Calculated properties

## WMoMnB2 (Cmmm), -2.25% biaxial strain in the (001) plane, other dimensions held
DFT-PBEsol results
density of states within about 0.2 eV of the Fermi level: 0.549 states/eV per atom
spin polarisation near the Fermi level: 21.32 %
largest spin moment on one atom: 1.630 μB
energy relative to the unstrained cell: 25.54 meV/atom
mean in-plane stress, positive in tension: -17.97 GPa

## 2H-silver gallium oxide (P6_3/mmc), ε_biax = -1.2% in the (0001) plane
GW (G0W0 from PBE) results
calculated band gap: 1.66 eV
expt.: unstrained AgGaO2 (α, delafossite, R-3m): band gap = 2.38 eV

## Li2GeWO6 (R-3), +1.2% biaxial strain in the (10-10) plane
PET-OMat-S (machine-learned potential) results
volume: 10.1 Å³/atom

## hexagonal N2WZr (P-6m2)
revTPSS results
volume: 10.9 Å³/atom

## trigonal C6GeSi5 (P31m), fixed SnSi5C6 cell
GFN1-xTB (tight binding) results
remark: without LO-TO splitting
highest zone-center phonon: 723 cm-1

## Sb2Ni4O9 (P21)
PBE+U results
largest spin moment on one atom: 1.990 μB

## HfZr2TiO8 (Pmm2)
HSEsol results
calculated band gap: 3.74 eV

## A15 trichromium silicide, under an applied pressure of 16 GPa
DFT-PBE results
density of states within about 0.2 eV of the Fermi level: 0.659 states/eV per atom

## orthorhombic sodium stannite (P2_12_12_1)
DFT-PBEsol results
formation energy: -1.44 eV/atom

## AuAg2Cu2In7 (P2), -1% biaxial strain in the (001) plane
DFT (LDA) results
density of states within about 0.4 eV of the Fermi level: 0.359 states/eV per atom

## rhombohedral ordered Cd0.5Zn0.5SiO3 (R3)
DFT-PBEsol results
electron effective mass: 0.32 m_e

## orthorhombic F4MgMn (Cmmm), uniaxial strain ε = +1% along [010]
BLYP+U results
magnetic moment: 0.83 μB/atom

## Hf3WO8 (P-4m2)
PET-OMAD-S (machine-learned potential) results
elastic constant C44: 51.30 GPa
Poisson's ratio (Hill average): 0.290
longitudinal speed of sound in a polycrystal: 5.388 km/s
transverse speed of sound in a polycrystal: 2.929 km/s
elastic Debye temperature: 443.8 K

## trigonal C2Ge2Nb3Sn (P3m1)
PET-OMAD-S (machine-learned potential) results
lowest optical phonon at the zone centre (negative if imaginary): -69.60 cm⁻¹

## monoclinic O6RuSr2Zr (C2/m), uniaxial strain ε = +1% along [100]
DFT-PBE results
lattice constant a: 9.987 Å
lattice constant b: 5.703 Å
lattice constant c: 5.767 Å
density: 5.781 g/cm³
mean distance to the nearest neighbour: 2.124 Å
shortest distance from O to its first shell of neighbours: 2.001 Å

## tetragonal GeSi2 (I-4m2), uniaxial strain ∥ [001]: +2%, transverse dimensions constant
GFN1-xTB (tight binding) results
remark: without LO-TO splitting
highest zone-center phonon: 416 cm-1

## monoclinic Ge2O6Ti (C2)
MACE-MPA-0 (machine-learned potential) results
formation energy: -2.26 eV/atom

## monoclinic C7Ge5 (Cm)
DFT-r2SCAN results
calculated band gap: 0.00 eV

## cubic ordered Mg0.25Cd0.75O (P-43m)
vdW-DF2 results
calculated smallest direct gap: 0.555 eV

## Pb5STe4 (C2/m)
DFT (LDA) results
volume: 30.3 Å³/atom

## ordered In0.5Ga0.5S, two-dimensional (2D) nanosheet, fixed InGaSe2 cell
DFT-PBE results
mean distance to the nearest neighbour: 2.452 Å
height between the outermost atoms: 4.819 Å
mean distance from the S site to its 3 nearest neighbours: 2.507 Å

## tetragonal bismuth oxybromide
r2SCAN+D3(BJ) results
hole mass (harmonic mean over directions): 0.987 m_e

## hexagonal PbRuTi (P-62m), under an applied pressure of 2 GPa
DFT-PBEsol results
density of states within about 0.2 eV of the Fermi level: 0.650 states/eV per atom

## rhombohedral Fe3RuSn4 (R3)
DFT-PBE results
volume: 16.8 Å³/atom